First-principles data

- SnGeS2Se2 in Pm, sheet, 2 layers: PBE+D3(BJ) (remark: doubtful) IP 5.63 eV
- ordered Cd0.5Zn0.5S in R3m, rhombohedral, (11-20) face, film 6.0 angstroms in thickness: HSE06@PBE IP 6.70 eV